First-principles data

Task: estimate the r2SCAN+rVV10 result for polar orthorhombic ZrO₂ (space group Pca2_1) with 6.25% of the cations replaced by Mg and 12.5% by Ta (zero pressure, single Zr₂₆Ta₄Mg₂O₆₄ SQS realization, uniform (no nucleation or domain walls) switching through the tetragonal phase) (remark: this method missed its lab check; real films switch at far lower fields).
Answer: intrinsic coercive field from the maximum slope of the switching path, forward 8.4 MV/cm and E_c,int from the path's maximum slope, backward direction 10.6 MV/cm

Q: What does DFT-r2SCAN give for the vacancy-iron pair (VGa–FeGa) in wurtzite GaN (M_tot = 6 μ_B at q = -2, M_tot = 5 μ_B at q = -3, metastable state at q = -3) (remark: the spin is unsure; a lower electronic state was found; from an extrapolated curve; such barriers missed their lab check, and real ones can be far lower)?
A: The classical hole-capture energy barrier from the crossing of the configuration-coordinate curves, initial charge -3 is 2.27 eV.

Q: What does DD-PBE0 on HSE06 geometries give for the hydrogen-germanium pair (Hᵢ–Ge_Y) in cubic Y₂O₃ in No. 206 (charge +1, spin 1/2, on the Y site with 6 O at a mean 2.28 Å, about C1 symmetry, nucleus: Y with 6 O at 2.22 to 2.33 Å, 3.71 Å from the atom with the most spin) (remark: this charge is never the stable one)?
A: The spin density integrated over the atom's Voronoi cell is 0.007 electrons.

Q: What does r2SCAN+rVV10 give for a bilayer of SnSSe (S-Sn-Se from the bottom) on ZrSe2 sliding from AbC AcB to AbC BaC stacking (sites lettered from the bottom, anions in capitals, strained to a common lattice) (remark: not checked against measurements)?
A: The interlayer adhesion energy in AbC AcB stacking is 16.48 meV/Å², the interlayer sliding energy barrier E_b from AbC AcB stacking order is 20.81 meV per unit cell, the E_b per area for sliding from AbC AcB stacking order is 1.698 meV/Å², the interlayer sliding energy barrier E_b from AbC BaC stacking order is 10.51 meV per unit cell and the max. interlayer shear stress τ_max leaving AbC AcB stacking order is 368 MPa.

Task: estimate the r2SCAN+rVV10//rev-vdW-DF2 result for chd adsorbed on Ru(0001) precovered with 1.3 hfac per nm² (1.59 nm² cell, chd: 1,3-cyclohexadiene, hfac: hexafluoroacetylacetonate) (remark: the same calculation in rev-vdW-DF2 missed its lab check on clean surfaces).
Answer: surface binding energy of the adsorbate, E_b (negative if bound) -3.12 eV

Task: estimate the ωB97X-D3(BJ) result for the gas-phase silylation Ni(acac)2 + SiH2Cl2 → Ni(SiHCl2)(acac) + Hacac (Hacac: acetylacetone (enol), acac: acetylacetonate) (remark: a ground state's spin is unsure).
Answer: activation entropy ΔS‡ at 298 K and 1 bar for the singlet pathway from isolated reactants -192.7 J/(mol K) and ZPE correction to the singlet barrier height measured from the isolated reactants -0.4 kJ mol⁻¹

Task: estimate the r2SCAN + T-matrix and Boltzmann transport result for a zirconium-for-gallium substitution (ZrGa) in zinc blende GaAs (charge-neutral paramagnetic centers with 1 unpaired electron, N_def = 1×10^20 cm^-3) (remark: this method missed its lab check; leaves out scattering by the defect's spin or reorientation).
Answer: lattice thermal conductivity κ_L at 300 K in the mass-only approximation for defect scattering 40.6 W/(m·K) and κ_lat at 300 K with the defect modeled as a pure force-constant perturbation 16.2 W/(m·K)

Q: What does ωB97M-V/C-PCM//B3LYP-D4 give for aqueous Ge-Si scission with OH⁻ as the etching species (Ge(SiH₃)(OH)₂-SiH₃ cluster for SiGe) (microsolvated by 4 extra waters, 1 mol/L etchant, associative route) (remark: this method missed its lab check; ωB97M-V's barriers for Ge and SiGe are far above those from measured etch rates)?
A: The Gibbs free energy of activation ΔG‡ at 25 °C for the greatest climb from the reactants or any previously reached minimum is 63.9 kJ mol⁻¹ and the log10 k (Eyring, per bond, k in s⁻¹, 25 °C, 1 M etchant) is 1.6.

Q: What does B3LYP-D4/C-PCM with no outer waters give for the aqueous species Cr(C₅H₇O₂)(OH)(H₂O)₃⁺ (octahedral, quartet, ligand bound by 2 carbonyl O; ligand, in any protonation state: acetylacetonate)?
A: The max. harmonic vib. freq. is 3813 cm⁻¹.

Task: estimate the rev-vdW-DF2 result for subsurface interstitial S under the Pt(111) surface (2.1 S atoms/nm², most stable site 2.15 to 4.3 Å deep) (remark: in this small cell a structure with slid planes lies lower).
Answer: greatest distance moved by a host atom 0.49 Å and elastic energy of the host crystal 2.21 eV

Q: What does r2SCAN+rVV10 give for a molybdenum-for-lead substitution (MoPb) in B1 PbSe?
A: The Q_Bader(Mo), q = +2 is 1.32 e and the Q_Bader(Mo), q = +1 is 1.24 e.

Q: What does r2SCAN ΔSCF on r2SCAN+rVV10 geometries give for a C atom (in a molecule with no bond to the surface; bonded to 3 H and Si) of intact adsorbed SiHMe(OEt)2 on α-cristobalite SiO₂(101) surface with 4.9 single silanol groups per nm² (adsorbed at a surface density of 0.61 × 10¹⁴ per cm²) (remark: its lab check passed, but had no case like this)?
A: The E_B(C 1s) (adsorbate-free surface E_vac = 0, calibrated to one experimental line) is 290.18 eV.

Q: What does PBEsol ΔSCF on r2SCAN+rVV10 geometries give for an O atom (in a molecule with no bond to the surface; bonded to C; one of 2 alike) of intact adsorbed CoCp(CO)2 on a-InGaZnO₄ functionalized with OH at 6.9 groups/nm² (adsorbed at a surface density of 0.86 × 10¹⁴ per cm²) (remark: not checked against measurements; one small patch, and a learned potential made the glass; the surface is metastable, as it has a lower form)?
A: The core-level O 1s binding-energy shift (relative to O bonded to C in gaseous CoCp(CO)2) is -0.49 eV.

Task: estimate the optB88-vdW//rev-vdW-DF2 result for the reaction RhCl3* → RhCl2* + Cl* on Si-terminated MnP-type RhSi(011) (axes b < a < c) precovered with 7.6 CH3 per nm² (periodic surface cell of 1.58 square nanometres) (remark: the same calculation in rev-vdW-DF2 missed its lab check on clean surfaces' barriers; the layer rearranges into a higher form than its reference, and a lower one may exist; the search may have missed a lower arrangement of the layer).
Answer: barrier height from the adsorbed reactant to the transition state 0.24 eV, saddle-point energy with respect to the gaseous reactant -2.13 eV and E_TS(covered) − E_TS(clean), both relative to the gas phase 2.32 eV

Task: estimate the harmonic transition-state theory on RPBE//rev-vdW-DF2 result for the reaction Ni(iPr-amd)* → Ni* + iPr-amd* on Ni/Si-terminated NiSi(010) (axes b < a < c) (iPr-amd: N,N'-diisopropylacetamidinate) (remark: may include a sideways shift of the top layer, which this method favours).
Answer: log10 of the forward rate constant in s⁻¹ at 200 °C -0.5, log10 of the forward rate constant in s⁻¹ at 300 °C 1.9 and log10 of the forward rate constant in s⁻¹ at 400 °C 3.5

Task: estimate the r2SCAN+rVV10 result for the band of the rock of CH3 bonded to Si (the lower in wavenumber of 2 such; 2 modes per cell) at the reacting site after the step C-H* + SiMe3(NMe2) → C-SiMe3* + HNMe2 on H/diamond(111) (one H on each outermost C) (slab model with a cell area of 0.9 nm²) (remark: the product may have lower forms).
Answer: weight of the assigned motion in the band 80 %

Q: What does LAK on r2SCAN geometries give for an O atom (bonded to 1 In, 1 Ga and 1 Zn; 2.73 Å from the defect) at an O vacancy with one H 2.2 Å away (charge -1; as H on metal; the missing O was bonded to 2 Ga and 1 Zn; the metals nearest to the vacant site are Ga at 1.6 Å, Zn at 1.7 Å, Ga at 2.7 Å, Zn at 3.1 Å and Zn at 3.2 Å) in amorphous mixed oxide of indium, gallium and zinc in the atomic proportions 1:1:2 (remark: such values missed their lab check; a learned potential made the glass; metals trap two of the electrons, and in HSE06 such forms are almost never as stable as charge +1; includes a lasting rearrangement of the glass)?
A: The ¹⁷O quadrupolar coupling constant C_Q is 5.17 MHz.

Q: What does HSE06 on r2SCAN geometries give for an O atom (bonded to 2 In and 1 Ga; 3.73 Å from the defect) at interstitial H (charge +1; as a hydroxyl; nearest metals In at 2.6 Å, In at 2.6 Å, Zn at 2.7 Å, In at 2.8 Å and In at 3.3 Å) in amorphous In-Ga-Zn oxide (In:Ga:Zn = 10:1:1) (remark: such values missed their lab check; a learned potential made the glass)?
A: The ¹⁷O quadrupolar coupling constant C_Q is 4.26 MHz.

Task: estimate the RPBE on r2SCAN+rVV10 geometries result for single Ga atom on unsupported 1H-phase MoTe₂ monolayer with one Mo atom removed (remark: not checked against measurements; a trap on the path costs more to leave; the highest hop lies on one face, not in the crossing; assumes that the spin changes freely; leaving the opening costs more).
Answer: energy barrier for passing through the monolayer from the landing site 0.26 eV

Task: estimate the r2SCAN ΔSCF on r2SCAN+rVV10 geometries result for an O atom (bonded to C; O-C 1.14 Å; one of 2 alike) of intact adsorbed Co2(CO)8 on uncovered (111) face of copper (adsorbed at a surface density of 1.14 × 10¹⁴ per cm²) (remark: not checked against measurements; at best metastable, as a reacted form is lower).
Answer: initial-state part of the O 1s shift (relative to O bonded to C in gaseous Co2(CO)8, a mean over 6 such atoms, after adding the adsorbate-free surface's work function) 0.02 eV

Q: What does DFT-PBEsol give for Ni_6 on OH-covered monoclinic HfO₂(-111) (terminal OH: 2.3 nm⁻², bridging OH: 2.3 nm⁻²) (best structure from the search, no reaction with the substrate) (remark: the same calculation in r2SCAN+rVV10 missed its lab check)?
A: The cluster binding energy per atom vs. separated adatoms on the surface (positive = bound) is 0.35 eV, the energy required to detach a single atom from the cluster onto the bare surface as an isolated adatom is 0.64 eV, the formation energy per atom with respect to bulk metal is 1.69 eV, the per-atom atomization energy of the supported cluster, to free atoms and the bare surface is 3.77 eV and the energy cost of dividing into two surface-bound clusters with 4 and 2 atoms is 1.80 eV.

Task: estimate the r2SCAN+rVV10 result for a single Mn adatom on uncoated TiC(100) (remark: this method missed its lab check on barriers; functionals disagree on its spin).
Answer: activation energy for adatom hopping along the easiest direction 0.271 eV

Task: estimate the DFT-r2SCAN result for iron hopping between interstitial positions in hexagonal TiB₂ in No. 191.
Answer: QTAIM charge of Fe in the ground-state configuration -0.24 e, magnetic moment of the iron atom in the minimum-energy configuration 0 Bohr magnetons, relaxation volume in the lowest-energy state 15.8 Å^3, shortest Fe–Ti interatomic distance in the most stable configuration 1.85 Å and shortest Fe–B interatomic distance in the most stable configuration 1.91 Å

Task: estimate the ωB97X-D3(BJ) result for Rh(CH₂CHCH₂)(CO)₂ + CH₃C(O)OH → Rh(CH₃C(O)O)(CO)₂ + CH₃CHCH₂ (protonolysis, gas phase).
Answer: activation entropy ΔS‡ at 298 K and 1 bar for the singlet pathway from isolated reactants -174.2 J/(mol K) and ZPE correction to the singlet barrier height measured from the isolated reactants -10.2 kJ mol⁻¹

Q: What does r2SCAN+rVV10 give for a surface O atom (bonded to H and Al; accepting an H bond from O, donating an H bond to O; level with the adsorbate-free surface's top heavy atom) beside intact adsorbed H2O on AlN(0001) with 0.75 ML OH and 0.25 ML H₂O together capping every top Al atom (adsorbed at a surface density of 1.00 × 10¹⁴ per cm²) (remark: the slab has an unscreened polarization field; the surface is metastable, as it has a lower form)?
A: The bond length d(O-H) is 0.98 Å, the bond length d(O-Al) is 1.76 Å, the length of the hydrogen bond donated to oxygen, measured between H and the acceptor is 1.78 Å and the H···A hydrogen-bond length (accepted from O) is 1.32 Å.

Task: estimate the HISS result for C on Al's site next to a vacancy of O in α-Al2O3 in R-3c (net spin 0 μB at charge +1 and 1 μB at charge 0, in a metastable form at charge +1) (remark: it has rearranged away from the named sites; one charge is never the lowest (negative U); such values missed their lab check).
Answer: PL band width W(0 K) for electron capture by the +1 state 0.89 eV and photoluminescence linewidth at 0 K for recombination of a valence-band hole with the defect in charge state 0 0.88 eV

Task: estimate the RPBE on r2SCAN geometries result for a lanthanum-for-zirconium substitution (LaZr) in cubic ZrN in No. 225 (remark: not checked against measurements).
Answer: solution energy of La relative to bulk La and bulk Zr 1.91 eV

Task: estimate the DFT-r2SCAN result for zinc hopping between interstitial positions in trigonal Ta₂N in No. 162.
Answer: Bader atomic charge of zinc in the transition-state configuration -0.72 e, m_Zn at the TS 0 Bohr magnetons, defect relaxation volume in the saddle-point configuration 14.9 Å^3, closest Zn-Ta contact in the saddle-point configuration 2.21 Å and closest Zn-N contact in the saddle-point configuration 2.72 Å

Task: estimate the r2SCAN on HSE06 geometries result for a nickel-for-tin substitution (NiSn) in rutile SnO₂ in No. 136 (charge +1, spin 1/2, about C2v symmetry, nucleus: O with 1 Ni at 1.85 Å and 2 Sn at 2.11 Å, 3.78 Å from the atom with the most spin) (remark: in a test radical the isotropic part was over 25% off the all-electron value).
Answer: a_iso(¹⁷O) 0.22 MHz and axial component of the ¹⁷O hyperfine tensor, (A∥ − A_iso)/2 5.39 MHz

Q: What does HSE06 on r2SCAN geometries give for an H on metal at an O vacancy holding one H (charge -1; with two electrons trapped on metals) in In-Ga-O in the amorphous phase (In:Ga at. ratio 1:2) (remark: such values missed their lab check, which had only other elements; a learned potential made the glass; some sites may ionize in a larger cell; some sites aren't minima in HSE06; some sites include a lasting rearrangement of the glass; most sites are probably less stable than at charge +1)?
A: The mean magnitude of the ²H quadrupolar coupling constant C_Q over 25 sites is 0.075 MHz, the lower end of the range of ²H C_Q magnitudes at 25 sites is 0.042 MHz, the maximum magnitude of the ²H quadrupolar coupling constant C_Q over 25 sites is 0.097 MHz, the 1σ scatter of absolute ²H C_Q values over 25 sites is 0.016 MHz, the ²H quadrupole coupling constant magnitude C_Q averaged over the 9 sites where the ²H bonds to 1 Ga is 0.081 MHz and the ²H quadrupole coupling constant magnitude C_Q averaged over the 6 sites where the ²H bonds to 2 Ga is 0.082 MHz.

Q: What does r2SCAN+rVV10 give for initially bare Ge(100), with buckled dimers (p(2×2)), after adsorbing 7.8 I per nm² (1.28 nm² cell) (remark: a rebuilt layer, which a real surface needn't reach)?
A: The average Bader charge, before surface modification, on surface Ge atoms that receive 1 added I is -0.01 e, the mean QTAIM (Bader) atomic charge of surface Ge in the modified surface, 1 added I attached is 0.19 e, the ⟨d(Ge–Ge)⟩ of the intact back bonds before modification for surface Ge bonded to 1 of the added I atoms is 2.486 Å and the average length of the unbroken Ge–Ge back bonds after surface modification, for surface Ge atoms with 1 added I attached is 2.484 Å.

Task: estimate the DFT-r2SCAN result for Ag diffusing along the Ir(111)/TiN(111) CSL interface (Ti termination) (near-coincidence 16:13 cell, rotated through 13.9°, TiN layer under 0.8% and 0.8% in-plane strain) (remark: this method missed its lab check; an idealized interface).
Answer: substitutional Ag energy relative to the most stable Ag site there 0.00 eV